Computed values

Q: What does HSE06+D3 give for SbSeBr (space group P21/m)?
A: The ρ is 4.930 g/cc, the mean nearest-neighbor separation is 2.722 angstrom, the a is 6.356 angstrom, the cell length b is 4.051 angstrom, the lattice constant c is 7.342 angstrom and the interaxial angle β in the conventional cell is 89.72 deg.
As measured, SbSeBr (Pnma) has a density of 5.57 g/cm³ (298 K, X-ray).

Q: What does r2SCAN give for MgHg5Se2Te4 (space group P3m1, trigonal)?
A: The ρ is 7.068 g/cc, the mean nearest-neighbor separation is 2.750 angstrom, the a is 4.551 angstrom, the lattice constant c is 22.21 angstrom and the mean Mg-site bond distance (CN = 4) is 2.786 angstrom.

Task: estimate the r2SCAN result for Sn4AuPtMg2Ba4 (space group Imm2, orthorhombic).
Answer: ρ 6.084 g/cc, mean nearest-neighbor separation 3.006 angstrom, a 4.822 angstrom, cell length b 20.11 angstrom, lattice constant c 8.244 angstrom and mean Pt-site bond distance (CN = 3) 2.689 angstrom

Task: estimate the r2SCAN result for CuAuCa2 (space group P4/mmm, tetragonal).
Answer: ρ 6.212 g/cc, mean nearest-neighbor separation 3.093 angstrom, a 5.032 angstrom, lattice constant c 3.597 angstrom and mean Cu-site bond distance (CN = 8) 3.093 angstrom

Task: estimate the r2SCAN result for Cu2LaGe2 (space group I4/mmm, tetragonal).
Answer: ρ 7.554 g/cc, mean nearest-neighbor separation 2.617 angstrom, a 4.218 angstrom, lattice constant c 10.16 angstrom and mean Cu-site bond distance (CN = 4) 2.461 angstrom
When it is measured, a = 4.265, c = 10.17 Å (CeAl2Ga2 type).

Task: estimate the r2SCAN result for PdScSi (space group P-62m, hexagonal).
Answer: ρ 6.076 g/cc, mean nearest-neighbor separation 2.607 angstrom, a 6.572 angstrom, lattice constant c 3.934 angstrom and mean Sc-site bond distance (CN = 11) 2.931 angstrom

Q: What does PBEsol give for AlInTe2 (space group I4/mcm, tetragonal)?
A: The ρ is 5.704 g/cc, the mean nearest-neighbor separation is 2.818 angstrom, the a is 8.324 angstrom, the lattice constant c is 6.671 angstrom and the mean Te-site bond distance (CN = 2) is 2.646 angstrom.

Task: estimate the r2SCAN result for Pb3Mg3Se5Te (space group P3m1, trigonal).
Answer: ρ 5.111 g/cc, mean nearest-neighbor separation 2.720 angstrom, a 4.320 angstrom, lattice constant c 24.46 angstrom and mean Pb-site bond distance (CN = 4) 3.023 angstrom

Q: What does r2SCAN+D3(BJ) give for Al2MgSe4 (space group R-3m, rhombohedral)?
A: The ρ is 3.937 g/cc, the mean nearest-neighbor separation is 2.386 angstrom, the a is 3.864 angstrom, the lattice constant c is 38.57 angstrom and the mean radius of the first coordination shell around the selenium site is 2.419 angstrom.

Task: estimate the r2SCAN result for Sn3Rh2Ge (space group Fmm2, orthorhombic).
Answer: ρ 9.365 g/cc, mean nearest-neighbor separation 2.744 angstrom, a 5.660 angstrom, cell length b 8.841 angstrom, lattice constant c 8.994 angstrom and mean Ge-site bond distance (CN = 15) 3.178 angstrom

Q: What does PBEsol give for Mn5FeAl3 (space group Fmm2)?
A: The ρ is 6.810 g/cc, the mean nearest-neighbor separation is 2.379 angstrom, the a is 3.874 angstrom, the cell length b is 11.62 angstrom, the lattice constant c is 8.915 angstrom and the mean nearest-neighbour (NN) distance of manganese for a coordination number of 8 is 2.420 angstrom.

Task: estimate the r2SCAN+D3(BJ) result for InTe (space group Fmm2, orthorhombic).
Answer: ρ 5.514 g/cc, mean nearest-neighbor separation 2.813 angstrom, a 4.337 angstrom, cell length b 18.12 angstrom, lattice constant c 7.430 angstrom and mean In-site bond distance (CN = 4) 2.830 angstrom
Experiment gives InTe (I4/mcm) a density of 6.29 g/cm³ (298 K).

Q: What does rVV10 give for CH2As4 (space group Pm, monoclinic)?
A: The ρ is 4.123 g/cc, the mean nearest-neighbor separation is 1.742 angstrom, the a is 6.310 angstrom, the cell length b is 3.564 angstrom, the lattice constant c is 6.345 angstrom and the interaxial angle β in the conventional cell is 117.7 deg.

Task: estimate the r2SCAN result for TiO2 (space group Fd-3m, cubic).
Answer: ρ 1.825 g/cc, mean nearest-neighbor separation 1.807 angstrom, a 8.346 angstrom and mean Ti-site bond distance (CN = 4) 1.807 angstrom
In experiments on TiO2 (tetragonal), the density is 4.25 g/cm³ (theoretical (fully dense)).

Task: estimate the r2SCAN result for Sb4Al4P3As5 (space group Cm, monoclinic).
Answer: ρ 4.138 g/cc, mean nearest-neighbor separation 2.466 angstrom, a 13.23 angstrom, cell length b 3.946 angstrom, lattice constant c 17.26 angstrom and interaxial angle β in the conventional cell 108.8 deg

Task: estimate the r2SCAN result for MnPt (space group Pm-3m, cubic) (remark: not the ground state).
Answer: ρ 13.77 g/cc, mean nearest-neighbor separation 2.696 angstrom, a 3.113 angstrom and mean Mn-site bond distance (CN = 8) 2.696 angstrom

Q: What does r2SCAN give for Y2Ni3P4 (space group P-4m2)?
A: The ρ is 5.834 g/cc, the mean nearest-neighbor separation is 2.391 angstrom, the a is 3.852 angstrom, the lattice constant c is 9.167 angstrom and the mean Y-site bond distance (CN = 15) is 3.006 angstrom.

Q: What does r2SCAN give for MoV5 (space group P4/mmm, tetragonal)?
A: The ρ is 7.130 g/cc, the mean nearest-neighbor separation is 2.599 angstrom, the a is 3.014 angstrom, the lattice constant c is 8.993 angstrom and the mean radius of the first coordination shell around the vanadium site is 2.697 angstrom.

Q: What does r2SCAN give for Mg2La3Ag (space group P4/mmm)?
A: The ρ is 5.268 g/cc, the mean nearest-neighbor separation is 3.366 angstrom, the a is 3.942 angstrom, the lattice constant c is 11.62 angstrom and the mean radius of the first coordination shell around the lanthanum site is 3.564 angstrom.

Q: What does r2SCAN give for AuYSr2O6 (space group Fm-3m, cubic)?
A: The ρ is 6.574 g/cc, the mean nearest-neighbor separation is 2.177 angstrom, the a is 8.257 angstrom and the mean Sr-site bond distance (CN = 12) is 2.921 angstrom.

Q: What does r2SCAN+D3(BJ) give for Al4Se3S (space group Cm)?
A: The ρ is 3.243 g/cc, the mean nearest-neighbor separation is 2.393 angstrom, the a is 16.45 angstrom, the cell length b is 3.697 angstrom, the lattice constant c is 6.399 angstrom and the interaxial angle β in the conventional cell is 97.34 deg.

Task: estimate the r2SCAN+rVV10 result for SnP (space group R3m, rhombohedral).
Answer: ρ 4.671 g/cc, mean nearest-neighbor separation 2.536 angstrom, a 3.921 angstrom, lattice constant c 23.98 angstrom and mean Sn-site bond distance (CN = 4) 2.615 angstrom
Measurements on SnP (GeP type, tetragonal, I4mm) find a density of 5.68 g/cm³ (high-pressure phase quenched to ambient, powder X-ray diffraction).

Task: estimate the r2SCAN result for AlLiTe2 (space group I4/mcm, tetragonal).
Answer: ρ 4.357 g/cc, mean nearest-neighbor separation 2.825 angstrom, a 8.067 angstrom, lattice constant c 6.774 angstrom and mean Li-site bond distance (CN = 10) 3.413 angstrom

Q: What does HSE06 give for Cs3TeO4H (space group P-43m)?
A: The ρ is 3.952 g/cc, the mean nearest-neighbor separation is 2.406 angstrom, the a is 6.286 angstrom and the mean Te-site bond distance (CN = 4) is 1.816 angstrom.